* Ru (0001), bare, reaction Hf(OtBu)4 → Hf(OtBu)3* + OtBu* (Hf(OtBu)4 = tetrakis(tert-butoxo)hafnium) at a full inhibitor layer of pyridine (bound by pyridine → pyridine*; 2.5 per nm²), less one molecule per cell,, simulation cell cross-section 1.57 nm²: r2SCAN+rVV10 (remark: not checked against measurements) ΔEr for forming the adsorbed products from the non-interacting reactants -0.95 eV
* non-crystalline Al2O3 with 7.2 surface OH groups per square nanometer, Mo(CO)6 adsorbed on a full inhibitor layer of pivalic acid (bound by tBuCOOH + OH* → C5H9O2* + H2O; 3.6 per nm²), less one molecule per cell,, A = 1.11 nm², P = 10 Pa: transition-state theory on rev-vdW-DF2//r2SCAN+rVV10 (remark: not checked against measurements; one patch of a glass that a learned potential made; the slab has a lower form; with estimated vibrations) base-10 logarithm of the equilibrium fractional coverage of the intact adsorbate at 250 °C, without reactions -9.1